gas-phase oxidative addition Rh(hfac)(CO) + CH3CH2I → Rh(C2H5)(hfac)I(CO), hfac: hexafluoroacetylacetonate | transition-state theory with Eckart tunneling on ωB97M-V//ωB97X-D3(BJ) (remark: this method missed its lab check on rates; overstated, as the saddle lies below the reactants; may be far slower at low pressure; backside and radical paths weren't searched) | log10 of the fraction of collisions leading to reaction at 100 °C (high-pressure limit): -1.4 | log10 of the fraction of collisions leading to reaction at 200 °C (high-pressure limit): -2.4 | log10 of the fraction of collisions leading to reaction at 300 °C (high-pressure limit): -3.1 | log10 of the fraction of collisions leading to reaction at 400 °C (high-pressure limit): -3.5
SiC [P63mc], interstitial C at the Si core of the basal 90° Shockley partial, 4H polytype, Burgers vector 1/3⟨1-100⟩, line along ⟨11-20⟩, glide plane (0001), core structure: glide set, with the single-period reconstruction, one defect per 12.3 Å of line | HSE06 on r²SCAN geometries (remark: the same calculation in r2SCAN missed its lab check in Si; may include the metastable core's own relaxation) | defect–dislocation binding energy for q = 0, positive for attraction: 3.84 eV | defect–dislocation binding energy for q = +1, positive for attraction: 3.81 eV | defect–dislocation binding energy for q = -1, positive for attraction: 4.52 eV | defect–dislocation binding energy for q = -2, positive for attraction: 4.77 eV
a Ga vacancy near the interface of HfO2 on GaAs(110), 1.1 Å into the GaAs from interface 2, the lower (110) face of GaAs against HfO2, at a site bonded to 3 As + 1 O | HISS (remark: one site in one model; one charge is only metastable; the defect moves or rebonds away from this site; the same calculation in HSE06 missed its lab check) | (+1/0) charge transition level above the VBM of GaAs: -0.05 eV
a 5-atom Rh cluster on bare monoclinic ZrO2(-111), lowest form found, unreacted with the surface | rev-vdW-DF2 (remark: the same calculation in r2SCAN+rVV10 missed its lab check) | per-atom energy with the bulk metal as zero: 1.91 eV | mean adsorption energy per atom relative to free atoms (positive = exothermic): 4.21 eV | ΔE of fission into supported clusters of size 3 and 2: 2.51 eV